amorphous In-Ga-Zn oxide (In:Ga:Zn = 1:3:2), O atom (bonded to 1 In and 3 Zn; 3.01 Å from the defect) at an O vacancy holding two H (charge 0; as two H on metals; the missing O was bonded to 2 Ga and 1 Zn; nearest metals Ga at 1.7 Å, Zn at 2.0 Å, Ga at 2.0 Å, Ga at 3.1 Å and In at 3.4 Å)
functional: LAK on r²SCAN geometries
remark: such values missed their lab check; a learned potential made the glass
oxygen-17 quadrupolar coupling C_Q: 2.09 MHz

amorphous In-Ga-Zn oxide (In:Ga:Zn = 1:2:1), O atom (neighbours Ga at 1.84 Å (which has 4 O), Zn at 2.06 Å (4 O), In at 2.25 Å (6 O); 2.88 Å from the defect) at interstitial H (charge 0; as H on metal; nearest metals Zn at 1.6 Å, Ga at 2.6 Å, Zn at 3.2 Å, Ga at 3.4 Å and In at 3.4 Å)
functional: HSE06 on r²SCAN geometries
remark: a learned potential made the glass; the structure isn't a minimum in HSE06; this form is never the stable one in HSE06
s-orbital spin population in the atom's PAW sphere: 0.004 electrons
atomic p spin population (PAW sphere): 0.072 electrons

diamond cubic Si [Fd-3m], S on Si's site next to interstitial Ni, net spin 0 μB at charge +2 and 1 μB at charge +1
functional: DFT (r2SCAN)
ΔQ (+2/+1): 1.32 amu^½ Å
maximum ionic displacement between the +2 and +1 charge states: 0.14 Å

bare Ir(111), surface Ir atom (bonded to 9 Ir, and to N of the adsorbate; 0.1 Å above the adsorbate-free surface's top heavy atom; one of 2 alike) beside intact adsorbed N2H4, coverage 0.98 per nm²
functional: r²SCAN ΔSCF on r²SCAN+rVV10 geometries
Ir 4f7/2 binding energy (referenced to the Fermi level, calibrated to one measured line): 60.72 eV
Ir 4f7/2 BE shift from the substrate signal: -0.09 eV
initial-state component of the Ir 4f7/2 binding energy shift with respect to the substrate line: -0.19 eV
final-state contribution to the Ir 4f7/2 core-level shift relative to the substrate peak: 0.10 eV